With ωB97X-D3(BJ), we obtain for gaseous Zn(OMe)⁻ (singlet, anion of: methoxozinc) a zinc–oxygen distance of 1.993 angstrom.